Calculated properties

## La2Hf2O5Se2 (space group I4/mmm, #139)
DFT (PBEsol) results
formation energy: -3.2 eV per atom

## PdS2Cl6 (space group P-1, #2)
rev-vdW-DF2 results
computed lowest direct bandgap: 1.443 eV

## GeSb2S4 (space group R-3m)
DFT (LDA) results
remark: doubtful: it includes the strain energy of another functional's geometry
formation energy: -0.2 eV per atom

## Cr2OTeBr2 (space group Pmmn, #59), P = 1 GPa
hybrid DFT (HSE06) results
largest local spin magnetic moment μ_spin: 3.295 μ_B